First-principles data

| compound | symmetry | theory | result | experiment |
|---|---|---|---|---|
| Mn2Ni3Ge (manganese nickel germanide) | P4/mmm | r2SCAN | theoretical density 8.12 g cm⁻³; E_coh 4.32 eV/atom; DOS(E_F) 0.45 per eV per atom | - |
| Mn2RuTlTe (manganese ruthenium thallium telluride) | P4/nmm | r2SCAN | theoretical density 8.50 g cm⁻³; energy relative to the most stable decomposition products 77 meV/atom; E_coh 3.63 eV/atom; DOS(E_F) 0.50 per eV per atom | - |
| CuNi3O4 | I4/mmm | r2SCAN | theoretical density 6.93 g cm⁻³; E_coh 4.66 eV/atom; DOS(E_F) 0.447 per eV per atom | - |
| KBa4Sb3O | I4/mcm | r2SCAN+rVV10 | theoretical density 4.98 g cm⁻³; energy relative to the most stable decomposition products -46 meV/atom; E_coh 3.92 eV/atom | - |
| Mn4Os2TlTe2 (manganese osmium thallium telluride) | I4/mmm | r2SCAN | theoretical density 9.65 g cm⁻³; E_coh 4.21 eV/atom; DOS(E_F) 0.357 per eV per atom | - |
| Sc2CBr | R3m | r2SCAN | theoretical density 4.40 g cm⁻³; E_coh 5.40 eV/atom; DOS(E_F) 0.391 per eV per atom | - |
| Sr2Mn3FeAs4 | P3m1 | PBE | theoretical density 5.28 g cm⁻³; energy relative to the most stable decomposition products 91 meV/atom; E_coh 3.69 eV/atom; DOS(E_F) 0.43 per eV per atom | - |
| Be4Co3S7 | C2 | r2SCAN | theoretical density 3.25 g cm⁻³; energy relative to the most stable decomposition products 32 meV/atom; E_coh 4.46 eV/atom | - |
| Co2MnGe (cobalt manganese germanide) | Fm-3m | r2SCAN | theoretical density 8.87 g cm⁻³; energy relative to the most stable decomposition products -44 meV/atom; E_coh 4.41 eV/atom; DOS(E_F) 0.31 per eV per atom | - |
| Cs2MnCl4 (dicesium manganese tetrachloride) | I4/mmm | r2SCAN+U+rVV10 | theoretical density 3.51 g cm⁻³; energy relative to the most stable decomposition products -3 meV/atom | - |
| MnCoRh3Be intermetallic | P4/nmm | r2SCAN | theoretical density 9.63 g cm⁻³; energy relative to the most stable decomposition products 40 meV/atom; E_coh 5.00 eV/atom; DOS(E_F) 0.65 per eV per atom | - |
| FeCoB | P4/mbm | r2SCAN | theoretical density 7.84 g cm⁻³; energy relative to the most stable decomposition products 48 meV/atom; E_coh 5.40 eV/atom; DOS(E_F) 0.68 per eV per atom | - |
| La2Co15Br2 | P-3 | PBE | theoretical density 6.68 g cm⁻³; energy relative to the most stable decomposition products 72 meV/atom; E_coh 4.81 eV/atom; DOS(E_F) 0.98 per eV per atom | - |
| NaMn2FeO4 (sodium manganese iron oxide) | I-42m | r2SCAN | theoretical density 4.07 g cm⁻³; E_coh 4.79 eV/atom | - |
| La2NiO4 (lanthanum nickel oxide) | I4/mmm | r2SCAN | theoretical density 7.09 g cm⁻³; energy relative to the most stable decomposition products -1 meV/atom; E_coh 6.38 eV/atom | La2NiO4 (Fmmm): density 7.02 g/cm³ (powder, 298 K, from literature cell parameters, X-ray density) |
| LaMnSiH | P4/nmm | r2SCAN | theoretical density 5.36 g cm⁻³; energy relative to the most stable decomposition products -36 meV/atom; E_coh 4.25 eV/atom; DOS(E_F) 0.02 per eV per atom | - |
| Ca9Sb2As4O2 | I4/m | r2SCAN+rVV10 | theoretical density 3.66 g cm⁻³; energy relative to the most stable decomposition products 37 meV/atom; E_coh 4.29 eV/atom | - |